First-principles data

- single-crystal ruthenium with (10-10) surface orientation: PBEsol d-band centre of top-layer Ru relative to the Fermi level -1.56 eV